First-principles data

epsilon-Cu3Sn (Pmmn), (100) surface, 8.5 Å film; WC; workfunction 4.56 eV